[r²SCAN] Bi2O2(SO3) (P1, #1), no spin: E_f = -1.34 eV/atom
[r²SCAN+rVV10] Nb5SbSe3 (P42/m, #84), no spin: average volume per atom = 19.3 Å3/atom
[HSE06] Mg38GeO40 (I4/m, #87): E_f = -2.75 eV/atom
[G0W0 with spin-orbit coupling] Sc2GaAlTe6 (P21/m): calculated electronic band gap = 1.72 eV
[r²SCAN] rhenium nickel silicide (ReNi23Si8) (P4/mmm, #123): density = 8.61 g/cm^3, decomposition energy (negative if stable) = 49 meV/atom, energy of cohesion = 5.13 eV/atom, DOS at E_F = 0.55 per eV per atom
[r²SCAN+rVV10] Cs12Ag5CuSnTa5Te20Se4 (F222, #22): density = 5.40 g/cm^3, decomposition energy (negative if stable) = 33 meV/atom, energy of cohesion = 3.62 eV/atom, DOS at E_F = 0.00 per eV per atom
[HSE06+D3] Sb2TeSe2 (Pnma, #62): calculated minimum direct band gap = 0.98 eV, calculated band gap with SOC = 0.83 eV, density = 6.45 g/cm^3, decomposition energy (negative if stable) = 22 meV/atom
[HSE06] GaTeI (Pnnm, #58): calculated minimum direct band gap = 2.37 eV
[r²SCAN] Mo2SbS2 (P21/m): density = 6.53 g/cm^3, decomposition energy (negative if stable) = -7 meV/atom, energy of cohesion = 4.55 eV/atom, DOS at E_F = 0.36 per eV per atom
[r²SCAN] titanium tungsten oxide (Ti7W6O30) (P3, #143): shear modulus = 66 GPa, Young's modulus (Y) = 159 GPa
[r²SCAN+rVV10] GdSnMoI7O24 (P1, #1) (remark: the magnetic order is undecided): max. atomic moment = 6.84 Bohr magnetons, μ_0M_s = 0.16 T, energy of the lowest non-ferromagnetic order relative to the ferromagnetic state = 0.0 meV per magnetic atom
[r²SCAN] cobalt aluminum germanide (Co4AlGe3) (R3, #146): max. atomic moment = 0.88 Bohr magnetons, μ_0M_s = 0.36 T, magnitude of the spin polarisation P at the Fermi energy = 98 %, energy of the lowest non-ferromagnetic order relative to the ferromagnetic state = 9 meV per magnetic atom
[r²SCAN] cesium thorium aluminum silicide (CsTh6Al7Si11) (P-6m2, #187): shear modulus = 43 GPa, Young's modulus (Y) = 110 GPa
[r²SCAN+rVV10] platinum rhodium selenide (Pt3Rh6Se16) (P3m1, #156): shear modulus = 36 GPa, Young's modulus (Y) = 92 GPa
[HSE06] Na2Li2ZnTeO6 (Fddd, #70): E_f = -1.61 eV/atom
[PBEsol] LaY5W4Sb2O24 (P2): density = 7.09 g/cm^3, decomposition energy (negative if stable) = 28 meV/atom
[r²SCAN] calcium iron aluminum oxide (Ca2FeAlO6) (P21/c, #14): bulk modulus K = 190 GPa
[r²SCAN] La3Mg3HfNbO12 (Ia-3, #206): density = 5.84 g/cm^3, decomposition energy (negative if stable) = 21 meV/atom, energy of cohesion = 6.62 eV/atom
[r²SCAN+U] strontium nickel niobium oxide (Sr3NiNb2O9) (P-3c1, #165): E_f = -3.06 eV/atom
[HSE06+D3] bismuth scandium sulfide (BiScS3) (Pnma, #62): calculated electronic band gap = 2.39 eV
[r²SCAN] MnTi7O16 (P-1) (remark: the magnetic order is undecided): total magnetic moment per atom = 0.12 μ_B/atom
[r²SCAN] Sr3B2N4 (Cmmm, #65): calculated electronic band gap = 2.43 eV
[DD-r²SCANH with spin-orbit coupling] beta-HfB2O5: calculated electronic band gap = 7.53 eV
[r²SCAN] potassium molybdenum fluoride (K3MoF6) (Ia-3, #206), (110)-oriented surface: E_surf = 0.40 J/m^2